KBeSb (space group P63/mmc)
functional: DFT-PBEsol
bulk elastic modulus: 33 GPa

AuNi2Sn (space group Fm-3m, no. 225)
functional: GAM
calculated electronic band gap: 0.00 eV

InTa3 (space group P4/mmm, no. 123)
functional: rev-vdW-DF2
bulk elastic modulus: 158 GPa

AlInY4 (space group P-6m2, no. 187), with the lattice vectors of Sc4InAl
functional: DFT (r2SCAN)
frequency of the lowest Γ-point optical mode (negative values denote imaginary frequencies): 73.75 1/cm